DFT results

| Compound | System | Functional | Remark | E_ad (negative values indicate attraction to the surface) [eV] |
|---|---|---|---|---|
| GeBr4 adsorbed on hydroxylated α-cristobalite SiO2(101) with 4.9 single Si–OH groups per nm² | coverage 0.61 per nm², intact | ωB97M-V//r²SCAN+rVV10 | the same calculation in r2SCAN+rVV10 missed its lab check | -0.55 |
| H2S adsorbed on Si(111), with one CH3 on each top Si atom | coverage 0.87 per nm², intact | CCSD(T)-corrected RPA+rSE//r²SCAN+rVV10 | not checked against measurements | -0.12 |
| N2H4 adsorbed on bare α-Al2O3(0001) | coverage 0.73 per nm², intact | rev-vdW-DF2//r²SCAN+rVV10 | - | -1.86 |